Calculated properties

formula; space group; case; functional; remark; ²⁷Al quadrupolar coupling constant [MHz]; ∫(ρ↑ − ρ↓) dV over the atom's Voronoi cell [electrons]
α-Al2O3; R-3c; Ge on Al's site next to N on O's site, charge -1, spin 1/2, about C1 symmetry, nucleus: Al with 6 O at 1.82 to 1.99 Å, 3.59 Å from the atom with the most spin; r2SCAN on HSE06 geometries; this charge is never the stable one; -3.22; 0.003